WRh₂O₆ in P4₂/mnm by HSE06+SOC → minimum electron effective mass m*e,min over all directions 0.68 m_e, electron effective mass along the heaviest direction 0.80 m_e, conduction-band density-of-states effective mass 0.69 m_e, effective density of states for electrons at room temperature 1.5e+19 cm⁻³, effective mass (holes) 2.3 m_e, hole effective mass along the lightest direction 1.8 m_e
Cu₂GeS₃ in Imm2 by HSE06+SOC → minimum electron effective mass m*e,min over all directions 0.18 m_e, electron effective mass along the heaviest direction 0.54 m_e, conduction-band density-of-states effective mass 0.71 m_e, effective density of states for electrons at room temperature 1.5e+19 cm⁻³, effective mass (holes) 0.58 m_e, hole effective mass along the lightest direction 0.25 m_e
Cu₂Sr₂O₅ in Pbam by HSE06+SOC → minimum electron effective mass m*e,min over all directions 0.17 m_e, electron effective mass along the heaviest direction 1.1 m_e, conduction-band density-of-states effective mass 0.52 m_e, effective density of states for electrons at room temperature 9.4e+18 cm⁻³, effective mass (holes) 1.1 m_e, hole effective mass along the lightest direction 0.77 m_e
Hg4TeS3 in Pmn21 by HSE06+SOC → minimum electron effective mass m*e,min over all directions 0.041 m_e, electron effective mass along the heaviest direction 0.044 m_e, conduction-band density-of-states effective mass 0.035 m_e, effective density of states for electrons at room temperature 1.6e+17 cm⁻³, effective mass (holes) 0.78 m_e, hole effective mass along the lightest direction 0.45 m_e
Bi2Te3 in C2/m by HSE06+SOC → minimum electron effective mass m*e,min over all directions 0.084 m_e, electron effective mass along the heaviest direction 0.33 m_e, conduction-band density-of-states effective mass 0.35 m_e, effective density of states for electrons at room temperature 5.1e+18 cm⁻³, effective mass (holes) 0.21 m_e, hole effective mass along the lightest direction 0.14 m_e; vs expt.: Bi2Te3 (R-3m): hole mass 0.21 m_e (300 K); Bi2Te3 (tetradymite, R-3m): electron mass 0.58 m_e (density-of-states)
ordered Mg₀.₂Hg₀.₈Se in I-4m2 by HSE06+SOC → minimum electron effective mass m*e,min over all directions 0.049 m_e, electron effective mass along the heaviest direction 0.063 m_e, conduction-band density-of-states effective mass 0.046 m_e, effective density of states for electrons at room temperature 2.5e+17 cm⁻³, effective mass (holes) 0.78 m_e, hole effective mass along the lightest direction 0.65 m_e
AgCu2SbSe4 in I-42m by HSE06+SOC → minimum electron effective mass m*e,min over all directions 0.056 m_e, electron effective mass along the heaviest direction 0.072 m_e, conduction-band density-of-states effective mass 0.054 m_e, effective density of states for electrons at room temperature 3.1e+17 cm⁻³, effective mass (holes) 0.61 m_e, hole effective mass along the lightest direction 0.54 m_e
paramontroseite VO₂ by HSE06 hybrid DFT → minimum electron effective mass m*e,min over all directions 0.70 m_e, electron effective mass along the heaviest direction 1.8 m_e, conduction-band density-of-states effective mass 0.65 m_e, effective density of states for electrons at room temperature 1.3e+19 cm⁻³, effective mass (holes) 0.90 m_e, hole effective mass along the lightest direction 0.40 m_e
ordered HgSe₀.₂₅S₀.₇₅ in Pmn2₁ by HSE06+SOC → minimum electron effective mass m*e,min over all directions 0.047 m_e, electron effective mass along the heaviest direction 0.048 m_e, conduction-band density-of-states effective mass 0.041 m_e, effective density of states for electrons at room temperature 2.1e+17 cm⁻³, effective mass (holes) 1.1 m_e, hole effective mass along the lightest direction 0.95 m_e
SnZnCu₂Se₃S in Cm by HSE06+SOC → minimum electron effective mass m*e,min over all directions 0.12 m_e, electron effective mass along the heaviest direction 0.13 m_e, conduction-band density-of-states effective mass 0.11 m_e, effective density of states for electrons at room temperature 9.7e+17 cm⁻³, effective mass (holes) 0.58 m_e, hole effective mass along the lightest direction 0.32 m_e
V₃NiS₆ in P-1 by HSE06 hybrid DFT → minimum electron effective mass m*e,min over all directions 0.50 m_e, electron effective mass along the heaviest direction 3.3 m_e, conduction-band density-of-states effective mass 0.86 m_e, effective density of states for electrons at room temperature 2e+19 cm⁻³, effective mass (holes) 1.1 m_e, hole effective mass along the lightest direction 0.55 m_e
Chevrel-phase Mo₆BaS₈ by HSE06 hybrid DFT → minimum electron effective mass m*e,min over all directions 0.73 m_e, electron effective mass along the heaviest direction 0.98 m_e, conduction-band density-of-states effective mass 1.9 m_e, effective density of states for electrons at room temperature 6.5e+19 cm⁻³, effective mass (holes) 1.3 m_e, hole effective mass along the lightest direction 1.2 m_e
CuHg2InS4 in Pmn21 by HSE06+SOC → minimum electron effective mass m*e,min over all directions 0.096 m_e, electron effective mass along the heaviest direction 0.11 m_e, conduction-band density-of-states effective mass 0.095 m_e, effective density of states for electrons at room temperature 7.3e+17 cm⁻³, effective mass (holes) 1.3 m_e, hole effective mass along the lightest direction 1.1 m_e
SnCdCuAgSe₄ in I-4 by HSE06+SOC → minimum electron effective mass m*e,min over all directions 0.084 m_e, electron effective mass along the heaviest direction 0.11 m_e, conduction-band density-of-states effective mass 0.081 m_e, effective density of states for electrons at room temperature 5.8e+17 cm⁻³, effective mass (holes) 0.63 m_e, hole effective mass along the lightest direction 0.57 m_e
tetragonal Rh₂CuO₄ by HSE06 hybrid DFT → minimum electron effective mass m*e,min over all directions 1.4 m_e, electron effective mass along the heaviest direction 5.0 m_e, conduction-band density-of-states effective mass 2.6 m_e, effective density of states for electrons at room temperature 1e+20 cm⁻³, effective mass (holes) 3.0 m_e, hole effective mass along the lightest direction 2.6 m_e
2H-Ge by HSE06+SOC → minimum electron effective mass m*e,min over all directions 0.081 m_e, electron effective mass along the heaviest direction 1.0 m_e, conduction-band density-of-states effective mass 0.18 m_e, effective density of states for electrons at room temperature 2e+18 cm⁻³, effective mass (holes) 0.21 m_e, hole effective mass along the lightest direction 0.16 m_e; vs expt.: Ge (Fd-3m): electron mass 1.64 m_e (heavy electrons (larger of two masses)), hole mass 0.35 m_e (300 K, density-of-states)
Cd₂BiAg₃O₆ in C2/m by HSE06+SOC → minimum electron effective mass m*e,min over all directions 0.28 m_e, electron effective mass along the heaviest direction 0.38 m_e, conduction-band density-of-states effective mass 0.33 m_e, effective density of states for electrons at room temperature 4.8e+18 cm⁻³, effective mass (holes) 1.6 m_e, hole effective mass along the lightest direction 1.2 m_e